DFT results

grain-boundary F in fcc Au, S11 (113)[1-10] symmetric tilt boundary, substituted for the most compressed Au atom, one solute atom per 0.71 nm² of grain boundary
functional: r2SCAN
remark: this method missed its lab check
E_seg relative to a substitutional site in bulk Au (negative if bound): 0.00 eV

monoclinic hafnium oxide, substitutional Os impurity at the Hf site (Os_{Hf}), charge 0, spin 1, about C1 symmetry, nucleus: Hf with 7 O at 2.04 to 2.29 Å, 3.35 Å from the atom with the most spin, mean of 2 alike
functional: PBEsol on HSE06 geometries
atomic spin population (Voronoi partitioning): 0.003 electrons

a-GaZnO (Ga:Zn = 1:5), O atom (neighbours Ga at 1.85 Å (which has 4 O), Zn at 1.91 Å (4 O), Zn at 2.04 Å (4 O), Zn at 2.09 Å (4 O)), no defects, quench #5, broadening = 1 eV, energy calibrated to expt. ZnO peak
functional: r²SCAN with half a core hole
remark: such values missed their lab check; a learned potential made the glass
E_onset (O K-edge, σ = 0.25 Mb): 532.78 eV
centroid energy of the O K-edge absorption spectrum between 528 and 548 eV: 539.10 eV
O K-edge XAS peak position (1st of 2 peaks): 535.2 eV
O K-edge absorption peak energy (2nd of 2 peaks): 538.2 eV

partially F-terminated AlN(0001) (three F to every four top Al atoms), Al atom (bonded to 2 C and Cl, and to F of the surface) of intact adsorbed AlMe2Cl, adsorbed at an areal density of 1.00/nm²
functional: HSE06 ΔSCF on r²SCAN+rVV10 geometries
remark: its lab check passed, but had no case like this; the slab has an unscreened polarization field; the slab's own field lowers the top's lines by roughly 0.55 eV against the substrate's; its calibration, in a metal, may not carry over; at best metastable, as a reacted form is lower; a bond of the surface opens
binding energy Eb of the aluminum 2p3/2 level with respect to the vacuum level of the surface without adsorbates (calibrated to one measured line): 81.18 eV

Pd2Si [P-62m], Fe2P-type structure, in tension along [10-10], other stresses relaxed
functional: r2SCAN
remark: past the first instability in r2SCAN
lateral strain normal to both the tensile axis and [-12-10] at 50% elongation: -19.7 %
lateral strain normal to both the tensile axis and [-12-10] at 52.5% elongation: -19.9 %
lateral strain normal to both the tensile axis and [-12-10] at 55% elongation: -20.3 %

Al7BN8 [Cm], substitutional Ba impurity at the Al site (Ba_{Al}), chemically ordered alloy, 4b position with a first shell of 4 N at a mean radius of 1.90 Å, growth most favourable to this defect, μ − μ_element = -1.12 eV for Ba and -2.23 eV for Al
functional: r²SCAN with HSE06 band edges
remark: a lower state may be missing; the host itself is unstable; the chemical potentials are unsure; not converged with the cell's size; not checked against measurements
formation energy at the VBM for charge state -1: 7.16 eV
formation energy for EF in the middle of the band gap: 4.62 eV

pristine monoclinic ZrO2(001), etch step CF3I(g) → CF3 (on 1 O and 1 Zr) + I (on 2 Zr), with the surface's O-Zr formed (CF3I breaking its C-I bond), A = 1.07 nm² per surface cell
functional: r²SCAN+rVV10
remark: not checked against measurements; the surface is metastable, as it has a lower form
forward activation barrier starting from the adsorbed reactant: 1.65 eV
relative energy of the transition state, with the separated reactants as zero: 0.91 eV
Ea,rev: 3.72 eV
effective activation energy Ea,eff (largest uphill climb from any state to a later one): 1.65 eV

a-InGaZnO (In:Ga:Zn = 4:2:3), hydroxyl's O at interstitial H (charge -1; with two electrons trapped on metals)
functional: r2SCAN
remark: such values missed their lab check; a learned potential made the glass; most sites may ionize in a larger cell; some sites include a lasting rearrangement of the glass; most sites are probably less stable than at charge +1
¹⁷O NMR quadrupolar coupling magnitude abs(C_Q), averaged over 24 sites: 5.34 MHz
smallest magnitude of C_Q = e²qQ/h for ¹⁷O among 24 sites: 2.46 MHz
max abs(C_Q) of ¹⁷O over 24 sites: 7.10 MHz
variability (1 SD) in the magnitude of the ¹⁷O QCC (C_Q) across 24 sites: 1.03 MHz

a-GaZnO (Ga:Zn = 1:1), Ga atom (bonded to 6 O; to 5 O without the defect; 3.26 Å from the defect) at an O vacancy (charge +2; the missing O was bonded to 2 Ga and 1 Zn; nearest metals Zn at 1.6 Å, Ga at 2.2 Å, Ga at 2.6 Å, Zn at 3.2 Å and Ga at 3.3 Å)
functional: LAK on r²SCAN geometries
remark: such values missed their lab check; a learned potential made the glass; includes a lasting rearrangement of the glass
C_Q (e²qQ/h) of ⁷¹Ga: 21.1 MHz

N_C defect near the polar-face SiO2/4H-SiC interface, SiO2 on silicon-face (0001) 4H-SiC, site in the SiC 3.9 Å away from interface 1, with 4 nearest-neighbour Si
functional: HISS
remark: one site in one model; a metastable level in HSE06; a charge may be bound only by the small cell; the same calculation in HSE06 missed its lab check
0/-1 trap level above the valence band edge of 4H-SiC: 3.49 eV

Ge vacancy near the interface of pseudomorphic Si on Si0.75Ge0.25(001), 7.5 Å deep in Si0.75Ge0.25 from interface 1, site coordinated by 2 Ge and 2 Si
functional: r2SCAN
remark: one site in one model; a nearby site is lower; a lower state of another sort isn't counted; includes a wider rearrangement of the stack; the same calculation in HSE06 missed its lab check
(-1/-2) charge transition level above the VBM of Si0.75Ge0.25: 0.54 eV

α-alumina, O–Hf defect pair (O_{i}–Hf_{Al}), most stable geometry for each charge state
functional: HSE06
remark: not checked against measurements
transition level ε(+2/+1) measured from the VBM: 0.55 eV
d(ET − EV)/dp, +2/+1 level: -5 meV/GPa
pressure coefficient of the depth of the (+2/+1) charge transition level below the conduction band edge: 56 meV/GPa

clean (100) facet of the cubic polymorph of TaN (distorted structure), surface Ta atom (bonded to 5 N, and to Cl of the adsorbate; 0.5 Å below the adsorbate-free surface's top heavy atom; one of 4 alike) beside reacted GeCl4 (split into Cl2Ge (on Ta) and 2 × Cl (on Ta)), adsorbed at an areal density of 0.65/nm²
functional: PBEsol ΔSCF on r²SCAN+rVV10 geometries
remark: its lab check passed, but had no case like this; the thin slab distorts; the surface is metastable, as it has a lower form; the slab is probably too thin, so it may be 0.4 eV off; its calibration, in a metal, may not carry over; other products may be lower
binding energy of the Ta 4f7/2 photoemission line (zero at the Fermi level, calibrated using one measured line): 23.88 eV

single Co adatom on Ta(110) with both in-plane lattice constants reduced by 3%
functional: r²SCAN+rVV10
remark: not checked against measurements; functionals disagree on its spin
hopping diffusion barrier E_hop along the lowest-barrier direction: 0.454 eV

near-interface H interstitial in Si2N2O/Si(001), 0.5 Å into Si, measured from interface 1, 1 Si bonds (q = +1), 1 Si bonds (q = -1)
functional: r2SCAN
remark: one site in one model; includes a wider rearrangement of the stack; not converged with the cell's size; the same calculation in HSE06 missed its lab check
Et − Ev (+1/-1), Si: 0.45 eV

siloxane-terminated bare α-quartz SiO2(0001), one impact of a neutral 25 eV H atom, incident along the normal, aimed at a point 0.1 Å from the highest Si atom, on a line that passes 1.57 Å from O at the top and 1.51 Å from O 0.1 Å below the top, slab at 0 K
functional: r²SCAN molecular dynamics
remark: not checked against measurements; the pseudopotentials make the closest collision's repulsion too low; one trajectory, not a mean
final translational energy E_f of scattered H: 22.24 eV
E_out/Ein for reflected H: 88.9 %
angle of reflection θr of H relative to the normal: 20 deg
lab-frame scattering angle of reflected H w.r.t. its incident direction: 160 deg

antipolar orthorhombic (Pbca) HfO2 doped with 6.25 cat.% Er, charge-compensated by oxygen vacancies on 1.56% of the O sites, polar-phase (111) in-plane lattice, ε∥ = +2%, this phase in its lowest-energy epitaxial orientation, single quasirandom Hf30Er2O63 supercell
functional: r2SCAN
remark: not checked against measurements
relative energy (polar Pca2_1 film = 0): -7.7 meV per formula unit

a-InZnO (In:Zn = 2:1), O atom (bonded to 3 In and 1 Zn; 3.95 Å from the defect) at interstitial H (charge -1; as H on metal; nearest metals Zn at 1.8 Å, In at 1.9 Å, Zn at 2.3 Å, Zn at 2.9 Å and In at 3.5 Å)
functional: r2SCAN
remark: not checked against measurements; a learned potential made the glass; usually not the lowest form at this charge; without the cell's charged background, about 0.2 eV higher per unit of positive charge; with the core hole its sign may differ
initial-state ΔBE(O 1s) vs. the O mean in the defect-free film: 0.29 eV
initial-state chemical shift of the O 1s XPS binding energy from the same atom's defect-free value: 0.03 eV

a-InGaO (In:Ga = 1:1), O atom (bonded to 1 In and 2 Ga; to 2 In and 2 Ga without the defect; 2.97 Å from the defect) at an O vacancy (charge +2; the missing O was bonded to 1 In and 3 Ga; nearest metals Ga at 2.2 Å, Ga at 2.3 Å, Ga at 2.3 Å, In at 2.7 Å and Ga at 3.0 Å)
functional: LAK on r²SCAN geometries
remark: such values missed their lab check; a learned potential made the glass
¹⁷O NMR quadrupolar coupling parameter C_Q: 4.43 MHz

a bilayer of SnSSe (S-Sn-Se from the bottom) on SnS2 in AbC BcA stacking, sites lettered from the bottom, anions in capitals, strained to a common lattice
functional: optB86b-vdW
remark: not checked against measurements
potential step (top vacuum minus bottom vacuum): 332.5 mV
rigid-layer shear mode frequency: 15.9 1/cm
rigid-layer LBM frequency: 30.7 1/cm

reaction Si3H8* → SiH3SiH2* + SiH3* on Si-terminated CoSi2(111) precovered with 0.7 iPr-dad per nm², 1.49 nm² cell, iPr-dad: 1,4-diisopropyl-1,4-diazabutadiene
functional: r²SCAN+rVV10//rev-vdW-DF2
remark: not checked against measurements
reaction energy relative to isolated adsorbed species, without coadsorbate interactions: -1.88 eV

Cl/W(110) at a coverage of 1.2 atoms/nm², recoil ejection of WCl from the surface, outward-normal kick to the whole WCl group incl. shared ligands, 10 W-W and 2 Cl-W bonds to the surface, W 1.91 Å below the highest atom, 0.85 nm² cell, 0 K, single trajectory at 11.95 eV recoil
functional: r²SCAN molecular dynamics
maximum substrate atom displacement at the moment of WCl escape: 0.19 Å

gas-phase abstraction reaction of F atoms with Sn(CH3)4 to give Sn(CH2)(CH3)3 and HF
functional: r²SCAN-D4//ωB97X-D3(BJ)
molar reaction enthalpy ΔrH at T = 298 K: -145.3 kJ mol⁻¹

Ga3AlP4 [P-43m], Cl on P's site, an ordered alloy, with the pure elements as reservoirs
functional: HSE06
remark: not checked against measurements
formation energy for EF in the middle of the band gap: 1.19 eV
lowest-formation-energy charge state at midgap: 2 e
formation energy at the VBM for charge state +2: -1.10 eV
formation energy at the VBM for charge state +1: 0.51 eV
formation energy at the VBM for charge state 0: 2.17 eV

bare Cu(111), intact adsorbed (3-aminopropyl)triethoxysilane, coverage 0.67 per nm²
functional: r²SCAN on r²SCAN+rVV10 geometries
work function with the adsorbate present: 3.85 eV

2H-tungsten diselenide [P6_3/mmc], P–O defect pair (P_{Se}–O_{Se}), 2H polytype, at the measured lattice, charge 0, C1 symmetry, local vibrational mode: the highest of 7
functional: r2SCAN
ν_harm(¹⁸O) − ν_harm(¹⁶O) for isotopic substitution of the defect O: -28.1 1/cm

β-silicon nitride, substitutional Tc impurity at the Si site (Tc_{Si}), spin-polarized, total moment 0 μB at charge state -1 and 1 μB at charge state -2
functional: HISS
mass-weighted atomic displacement between the relaxed -1 and -2 charge states: 2.17 amu^½ Å
largest single-atom relaxation between charge states -1 and -2: 0.20 Å

Al-terminated NiAl(100) surface with one Al atom at 2.9 Å depth replaced by Ru
functional: BEEF-vdW on rescaled rev-vdW-DF2 geometries
remark: the same calculation in rev-vdW-DF2 missed its lab check on pure metals
solute segregation energy (zero at the corresponding site 5.7 Å deep, negative where this site is more stable): -0.69 eV

organosilicate glass (SiCOH) with one methyl group to three Si (modelled as Si30C10O55H30), reaction Si-CH3 + HBr → Si-Br + CH4 of one molecule with one Si-CH3 bond, at one 1.83 Å bond picked as typical, with the attacked Si bonded to 3 O and 1 C, and the leaving C to 3 H and 1 Si at angles of 109°, 111° and 112° to the bond
functional: transition-state theory on r²SCAN+rVV10
remark: not checked against measurements; the glass is a bond-switching model; no tunnelling or back reaction
log₁₀(k0/s⁻¹) at 900 °C, with the zero-point term absorbed into the prefactor k0: 12.1

TS2 for cleavage of the Si–O bond of the SiO2 model cluster Si(OH)3-OSi(OH)3 by H3PO4 in water, 4 further explicit waters, etchant at 1 mol/L, associative path; at this point: Si-O breaks and 4 H transfers
functional: ωB97M-V/SMD//B3LYP-D4
Si-O WBO (bond to leaving group): 0.39
IAO atomic charge at the Si centre: 1.89 e
IAO-derived partial atomic charge on the O being displaced: -0.91 e

amorphous InGaZnO4 generated with a cooling rate of 270 K/ps, In atom (bonded to 5 O; 3.32 Å from the defect) at an O vacancy with one H 4.0 Å away (charge -1; as H on metal; the missing O was bonded to 2 In and 1 Ga; the metals nearest to the vacant site are Zn at 1.7 Å, In at 2.0 Å, In at 2.5 Å, Zn at 3.0 Å and Ga at 3.5 Å)
functional: HSE06 on r²SCAN geometries
remark: such values missed their lab check, which had only other elements; a learned potential made the glass; it may ionize in a larger cell; metals trap two of the electrons, and in HSE06 such forms are almost never as stable as charge +1
C_Q (e²qQ/h) of ¹¹⁵In: 234 MHz

hydroxylated hexagonal La2O3(0001), with 10.0 OH per nm², surface O atom (bonded to H and 3 La, and to Hf of the adsorbate; donating an H bond to O; 0.1 Å below the adsorbate-free surface's top heavy atom) beside the adsorbed product of the step O-Hf(NMe2)3* + H2O → O-Hf(NMe2)2(OH)* + HNMe2 (earlier: Hf(NMe2)4 binds at O-H and loses NMe2 as HNMe2), coverage 0.83 per nm²
functional: HSE06 ΔSCF on r²SCAN+rVV10 geometries
remark: its lab check passed, but had no case like this; one of several forms of this termination; the surface is metastable, as it has a lower form; the substrate's O line converged slowly; the product may have lower forms; a little less sure, as it converged slowly
O 1s BE shift from the substrate signal: 2.20 eV